Simulation summary

Y5Sc3S8 (R-3m)
functional: r²SCAN
nearest-neighbour bond length d(Sc–S): 2.65 Å
nearest-neighbour bond length d(Y–S): 2.71 Å

Nb5Ga2As (I4/mcm)
functional: r²SCAN
NN Ga–Ga separation: 2.47 Å
nearest-neighbour bond length d(Nb–Ga): 2.62 Å
nearest-neighbour bond length d(Nb–As): 2.76 Å

ScGaAl2 (P4/mmm)
functional: r²SCAN
NN Al–Al separation: 2.87 Å
nearest-neighbour bond length d(Sc–Ga): 2.87 Å

Sr3AsI3 (P21/m)
functional: r²SCAN+rVV10
nearest-neighbour bond length d(Sr–As): 3.05 Å
nearest-neighbour bond length d(Sr–I): 3.26 Å

Y5Co2Sn (I4/mcm)
functional: r²SCAN
NN Co–Co separation: 2.27 Å
nearest-neighbour bond length d(Y–Co): 2.86 Å
nearest-neighbour bond length d(Y–Sn): 3.25 Å

Cs2Cu3AcF12 (R-3m)
functional: r²SCAN
nearest-neighbour bond length d(Cu–F): 1.88 Å
nearest-neighbour bond length d(Ac–F): 2.54 Å
nearest-neighbour bond length d(Cs–F): 2.84 Å

RbBiCuCl6 (C2)
functional: r²SCAN+rVV10
nearest-neighbour bond length d(Cu–Cl): 2.29 Å
nearest-neighbour bond length d(Bi–Cl): 2.62 Å
nearest-neighbour bond length d(Rb–Cl): 3.22 Å

AgSn3Se6 (R3)
functional: r²SCAN+rVV10
nearest-neighbour bond length d(Ag–Se): 2.54 Å
nearest-neighbour bond length d(Sn–Se): 2.70 Å

Ba2TcO4 (I4/mmm)
functional: r²SCAN
nearest-neighbour bond length d(Tc–O): 2.01 Å
nearest-neighbour bond length d(Ba–O): 2.70 Å

Sr2Pd6AuGe (C2/m)
functional: r²SCAN
nearest-neighbour bond length d(Pd–Ge): 2.43 Å
nearest-neighbour bond length d(Pd–Au): 2.70 Å
nearest-neighbour bond length d(Sr–Pd): 3.14 Å

Y2MoSiO8 (I-4)
functional: r²SCAN
nearest-neighbour bond length d(Si–O): 1.66 Å
nearest-neighbour bond length d(Mo–O): 1.78 Å
nearest-neighbour bond length d(Y–O): 2.30 Å

LuY5S6 (C2/m)
functional: r²SCAN
nearest-neighbour bond length d(Lu–S): 2.70 Å
nearest-neighbour bond length d(Y–S): 2.75 Å

LaRh2SnP (P4/nmm)
functional: r²SCAN
nearest-neighbour bond length d(Rh–P): 2.30 Å
nearest-neighbour bond length d(Rh–Sn): 2.76 Å
nearest-neighbour bond length d(La–Rh): 3.15 Å

ordered Hf0.75Ti0.25Zn2 (P3m1)
functional: r²SCAN
NN Zn–Zn separation: 2.49 Å
nearest-neighbour bond length d(Hf–Zn): 2.95 Å
nearest-neighbour bond length d(Ti–Zn): 2.97 Å

CsSbF4 (Pbam)
functional: r²SCAN
nearest-neighbour bond length d(Sb–F): 1.94 Å
nearest-neighbour bond length d(Cs–F): 3.03 Å

Y2CoPdAl4 (Amm2)
functional: r²SCAN
nearest-neighbour bond length d(Co–Al): 2.43 Å
nearest-neighbour bond length d(Pd–Al): 2.55 Å
nearest-neighbour bond length d(Y–Co): 2.79 Å
nearest-neighbour bond length d(Y–Pd): 2.86 Å